{"compound": "rhombohedral LiPd4AgAl2", "space_group": "R-3m, no. 166", "system": "Ni on the Ag site, site fraction 1/4", "method": "PBE", "D(E) averaged from about 0.4 eV below to about 0.4 eV above E_F [states/eV per atom]": 0.422}
{"compound": "monoclinic Cd4S2TeSe", "space_group": "Pm, no. 6", "method": "PBEsol", "transverse elastic wave velocity in the polycrystal [km/s]": 1.720, "Debye temperature from elastic constants [K]": 190.5}
{"compound": "AuIn", "system": "(110) slab, t ≈ 8 Å, outermost Au atoms replaced with Ni", "method": "PBEsol", "work function φ [eV]": 4.41}
{"compound": "ThPd2Si2", "space_group": "I4/mmm", "system": "(100) surface, 8.4 Å film", "method": "r2SCAN", "mean nearest-neighbour distance [Å]": 2.547, "height difference between the highest and lowest nuclei in the film [Å]": 6.529, "shortest interatomic distance [Å]": 2.357}